First-principles data

[DFT (r2SCAN)] (0 0 1)-oriented Sr(SCN)2 surface (C2/c, monoclinic), terminated by N over C: height of occupied surface states above the valence-band maximum (VBM) = 0.16 eV, directionally averaged tensile surface stress = 0.4 N/m
[r2SCAN+rVV10] (1 1 0)-oriented Cs3BiO3 surface (P213, cubic), terminated by O over CsO2: height of occupied surface states above the valence-band maximum (VBM) = 0.45 eV, unoccupied surface-state depth (Ec − Ess) = 0.24 eV, directionally averaged tensile surface stress = 0.1 N/m
[DFT (r2SCAN)] (10-10)-oriented Ba3Ta6Si4O26 surface (P-62m, hexagonal), terminated by 2 O over Ba: height of occupied surface states above the valence-band maximum (VBM) = 1.23 eV, directionally averaged tensile surface stress = 1.7 N/m
[r2SCAN+rVV10] (1 0 0)-oriented Ba2HgS3 surface (Pnma, orthorhombic), terminated by Ba over S (out of HgS), Ba, S, Hg (out of HgS) and S: height of occupied surface states above the valence-band maximum (VBM) = 0.13 eV, unoccupied surface-state depth (Ec − Ess) = 0.46 eV, directionally averaged tensile surface stress = -0.1 N/m
[DFT (r2SCAN)] (0 0 1)-oriented YMoN3 surface (C2/c, monoclinic), terminated by N over 2 N: height of occupied surface states above the valence-band maximum (VBM) = 0.52 eV, directionally averaged tensile surface stress = 0.4 N/m
[DFT (r2SCAN)] (0 1 0)-oriented CsSbF4 surface (Pbam, orthorhombic), terminated by 2 F over a half layer of Sb and 2 F: height of occupied surface states above the valence-band maximum (VBM) = 0.16 eV, directionally averaged tensile surface stress = -0.1 N/m
[DFT (r2SCAN)] (1 0 1)-oriented Ba2TaO5 surface (Pnma, orthorhombic), terminated by 2 O over Ba: height of occupied surface states above the valence-band maximum (VBM) = 0.45 eV, unoccupied surface-state depth (Ec − Ess) = 0.23 eV, directionally averaged tensile surface stress = 0.1 N/m
[DFT (r2SCAN)] (1 0 0)-oriented LuBiO3 surface (Pnma, orthorhombic), terminated by 2 O over BiO, 2 Lu, BiO, 2 O, 2 O and BiO: height of occupied surface states above the valence-band maximum (VBM) = 0.30 eV, unoccupied surface-state depth (Ec − Ess) = 0.35 eV, directionally averaged tensile surface stress = 1.3 N/m